Q: What does GGA-PBEsol give for BNi2 [I4/mcm, #140] (ε_[001] = -0.5%, uniaxial)?
A: The average DOS within approximately ±0.2 eV of the Fermi level is 0.618 states/eV per atom, the strain energy per atom is 0.209 meV atom⁻¹ and the tension-positive uniaxial stress is -1.506 GPa.

Task: estimate the GGA-PBEsol result for BaF2Mg [R-3m, #166].
Answer: average DOS within approximately ±0.2 eV of the Fermi level 0.131 states/eV per atom

Task: estimate the r²SCAN result for CuNi2Sn [Fm-3m, #225] (ε_[001] = +1.5%, uniaxial).
Answer: average DOS within approximately ±0.2 eV of the Fermi level 0.523 states/eV per atom, avg. Fermi velocity v_F 6.427 10⁵ m/s, strain energy per atom 0.121 meV atom⁻¹ and tension-positive uniaxial stress 0.028 GPa

Q: What does LDA give for FeMnWZn [F-43m, #216]?
A: The average DOS within approximately ±0.2 eV of the Fermi level is 1.073 states/eV per atom, the avg. Fermi velocity v_F is 1.834 10⁵ m/s, the spin polarisation near the Fermi level is -50.44 % and the maximum local spin moment is 0.449 μB.